## Ga₂LaMn₂ (I4/mmm, no. 139)
DFT-LDA results
remark: not the ground state
DOS near EF (about ±0.2 eV): 1.009 states/eV per atom
spin polarization ratio near the Fermi energy: -43.97 %
largest local magnetic moment (spin contribution): 2.247 μ_B